* LaCrH6 in R-3m: GGA-PBEsol (remark: not the ground state) directional harmonic mean hole mass ⟨1/mh*⟩⁻¹ 0.264 m_0, G_Hill 37.18 GPa, isotropic Young's modulus in the Voigt–Reuss–Hill (VRH) scheme 92.16 GPa, elastic stiffness coefficient c11 146.8 GPa, elastic stiffness coefficient c12 38.15 GPa, elastic stiffness coefficient c13 38.12 GPa
* InAl5N6 in P3m1, -1% biaxial strain in the (0001) plane: GGA-PBEsol directional harmonic mean hole mass ⟨1/mh*⟩⁻¹ 0.767 m_0, strain energy per atom 2.940 meV per atom, half-trace of the in-plane stress tensor (compression negative) -4.117 GPa